Simulation summary

PBEsol ΔSCF on r2SCAN+rVV10 geometries run on silanol-terminated SiO2 (α-cristobalite, (101) face) with 4.9 single ≡Si–OH sites per nm², C atom (in C12H33N4Ti; bonded to 3 H and N; one of 4 alike) of reacted Ti(NEtMe)4 (turned into C12H33N4Ti (with H from the slab, on O)), coverage 0.61 per nm² (remark: not checked against measurements; other products may be lower) finished: core-level C 1s binding-energy shift (relative to C bonded to 3 H and N in gaseous Ti(NEtMe)4, a mean over 4 such atoms) = 0.02 eV